Calculated properties

At the DFT-HSE06 level, the F interstitial next to Be on the Si site (Fᵢ–Be_Si) in 4H-SiC (lowest formation energy configuration for each q) (remark: the pair may not be bound; its two charges lie on unlike sites or axes; it may have changed its form; not checked against measurements) shows a CTL (-1/-3) from the valence band edge at +1% strain, [100] uniaxial loading, most favourable orientation of 2.719 eV.